SOGGA gives Ga4Al2N4SbP (space group Cm) (-1.5% biaxial strain in the (100) plane) a density of electronic states g(E) within roughly 0.4 eV on either side of the Fermi level of 0.157 states/eV per atom, a strain energy of 6.087 meV atom⁻¹ and an average in-plane normal stress (+ tensile, − compressive) of -4.561 GPa.
DFT-LDA gives TeAsCl (space group P6_3mc) (+2.4% uniaxial strain along [1-100], other dimensions held) a computed bandgap of 1.05 eV.
HSE gives TiNbVBi (space group I4/mmm) an average volume per atom of 17.9 Å³ per atom.
r²SCAN predicts that ScCo2BSi (space group I4mm) has an average volume per atom of 11.6 Å³ per atom.
GGA-PBEsol gives HfSi2C3 (space group Imm2) a bulk modulus of 190 GPa.
r²SCAN gives KBiSe2 (space group R3m) (at 1.5 GPa) an ε_s of 32.3.
GGA-PBEsol predicts that BaSrAuSb (space group F-43m) (remark: without LO-TO splitting) has an ω_max(Γ) of 109 cm^-1.
r²SCAN gives MgAgAsO4 (space group Cmcm) a lowest zone-center optical phonon frequency (negative if imaginary) of 53.43 cm^-1.